Computed values

ZrCuGa (F-43m), (110) surface, 10.5 Å film
functional: HSE
remark: doubtful: it includes the strain energy of another functional's geometry
surface energy γ: 2.08 J m⁻²

Ta3W2Ru (P4/mmm), (101) surface, 12.1 Å film
functional: HSE
remark: doubtful: it includes the strain energy of another functional's geometry
surface energy γ: 3.55 J m⁻²

Pb2CGe(11-20) surface (R3m), 8.1 Å film
functional: r²SCAN
remark: doubtful: it includes the strain energy of another functional's geometry
surface energy γ: -0.13 J m⁻²

Pd3Ge(010) surface (Pnma), 11.6 Å film
functional: vdW-DF-cx
remark: doubtful: it includes the strain energy of another functional's geometry
surface energy γ: 1.99 J m⁻²

full-Heusler Ba2AuSb(110) surface, 8.6 Å film
functional: HSE
surface energy γ: 0.47 J m⁻²

ordered K0.2Na0.8I(100) surface (I4/mmm), 9.3 Å film
functional: PET-MAD-S 1.6+D3(BJ) (machine-learned potential)
surface energy γ: 0.28 J m⁻²

HfB(001) surface (Cmcm), 9.6 Å film
functional: optB86b-vdW
remark: doubtful: it includes the strain energy of another functional's geometry
surface energy γ: 3.07 J m⁻²

Zn3S2Se(110) surface (Cmc2_1), 3.8 Å film
functional: PBEsol+D3(BJ)
remark: doubtful: it includes the strain energy of another functional's geometry
surface energy γ: 0.59 J m⁻²

Zr3NbN3(010) surface (Cmcm), 9.0 Å film
functional: GGA-PBEsol
surface energy γ: 1.73 J m⁻²

Pb2Sn2SeTe3(100) surface (C2/m), 14.5 Å film
functional: LDA
remark: doubtful: it includes the strain energy of another functional's geometry
surface energy γ: 0.59 J m⁻²

Cs2TiF6(110) surface (Fm-3m), 9.5 Å film
functional: r²SCAN
surface energy γ: 0.15 J m⁻²

FePd3(100) surface (I4/mmm), 7.7 Å film
functional: GGA-PBEsol
surface energy γ: 2.02 J m⁻²